Calculated properties

F-Si(110) surface with each top Si atom singly terminated, etch step H(g) → H (on the site's own Si), with none of the surface's bonds parted (the first reaction of H• near the Si-Si chain bond of (*Si)(*SiF)2SiF), 1.25 nm² surface cell | r2SCAN+rVV10 | new Si-H bond length in the product: 1.54 angstrom